{"formula": "SrNiSn2", "sg": "Cmcm, #63", "xc": "r2SCAN+rVV10, for the best-conducting or the mean polarisation", "remark": "above a zero of ε1 at 1.92 eV that is too damped to count", "energy ħω_pl of the lowest plasma resonance (highest-conductivity or mean polarisation) [eV]": 12.53}
{"formula": "BaIn2Ge2", "sg": "P-3m1", "xc": "r2SCAN, for the best-conducting or the mean polarisation", "remark": "above a zero of ε1 at 0.50 eV that is too damped to count", "energy ħω_pl of the lowest plasma resonance (highest-conductivity or mean polarisation) [eV]": 11.86}
{"formula": "ScNb2C3", "sg": "P-3m1, #164", "xc": "r2SCAN, for the best-conducting or the mean polarisation", "remark": "above a zero of ε1 at 1.43 eV that is too damped to count", "energy ħω_pl of the lowest plasma resonance (highest-conductivity or mean polarisation) [eV]": 21.92}
{"formula": "Ti2TlC MAX phase", "xc": "r2SCAN, for the best-conducting or the mean polarisation", "remark": "above a zero of ε1 at 0.60 eV that is too damped to count", "energy ħω_pl of the lowest plasma resonance (highest-conductivity or mean polarisation) [eV]": 12.17}
{"formula": "Hf5C4N", "sg": "C2/m, #12", "xc": "r2SCAN, for the best-conducting or the mean polarisation", "remark": "above a zero of ε1 at 1.17 eV that is too damped to count", "energy ħω_pl of the lowest plasma resonance (highest-conductivity or mean polarisation) [eV]": 16.78}
{"formula": "MgZn2-type ScFe2", "xc": "r2SCAN, for the best-conducting or the mean polarisation", "remark": "above a zero of ε1 at 0.45 eV that is too damped to count", "energy ħω_pl of the lowest plasma resonance (highest-conductivity or mean polarisation) [eV]": 9.03}
{"formula": "Fe5Al6", "sg": "Immm, #71", "xc": "r2SCAN, for the best-conducting or the mean polarisation", "remark": "above a zero of ε1 at 1.74 eV that is too damped to count", "energy ħω_pl of the lowest plasma resonance (highest-conductivity or mean polarisation) [eV]": 18.16}
{"formula": "Sc5Al4", "sg": "P63/mcm", "xc": "r2SCAN, for the best-conducting or the mean polarisation", "remark": "above a zero of ε1 at 2.28 eV that is too damped to count", "energy ħω_pl of the lowest plasma resonance (highest-conductivity or mean polarisation) [eV]": 14.25}
{"formula": "Ca7LaN3", "sg": "P3m1, #156", "xc": "r2SCAN, for the best-conducting or the mean polarisation", "remark": "above a zero of ε1 at 2.09 eV that is too damped to count", "energy ħω_pl of the lowest plasma resonance (highest-conductivity or mean polarisation) [eV]": 10.40}
{"formula": "Zr2Se", "sg": "Pnnm, #58", "xc": "r2SCAN+rVV10, for the best-conducting or the mean polarisation", "remark": "above a zero of ε1 at 1.19 eV that is too damped to count", "energy ħω_pl of the lowest plasma resonance (highest-conductivity or mean polarisation) [eV]": 19.18}
{"formula": "In8Te", "sg": "I4/mmm, #139", "xc": "r2SCAN, for the best-conducting or the mean polarisation", "energy ħω_pl of the lowest plasma resonance (highest-conductivity or mean polarisation) [eV]": 11.36}
{"formula": "Nb4CoSi", "sg": "P4/mcc, #124", "xc": "r2SCAN, for the best-conducting or the mean polarisation", "remark": "above a zero of ε1 at 0.60 eV that is too damped to count", "energy ħω_pl of the lowest plasma resonance (highest-conductivity or mean polarisation) [eV]": 19.67}